Formula, Theory, Shortest bond from adsorbate Ni to surface Al [Å], Shortest bond from adsorbate N to surface Al [Å], Ni-N bond length within the adsorbate [Å]
NiN/NiAl(100) (Al-terminated), rev-vdW-DF2, 2.32, 1.86, 1.78